When V2CoRh3 (Cmmm) is calculated with r2SCAN, the Re(ε) at 633 nm is -5.9 and the imaginary part of the dielectric constant at a wavelength of 633 nm is 45.

When Rh6Ga5Ge (Cmmm) is calculated with r2SCAN, the Re(ε) at 633 nm is 3.4 and the imaginary part of the dielectric constant at a wavelength of 633 nm is 16.

We ran r2SCAN on Zr2Co3Ge (R-3m) and found that its Re(ε) at 633 nm is -0.40 and its imaginary part of the dielectric constant at a wavelength of 633 nm is 23.

When Y2NiPt (Pmn2_1) is calculated with r2SCAN, the Re(ε) at 633 nm is -2.0 and the imaginary part of the dielectric constant at a wavelength of 633 nm is 20.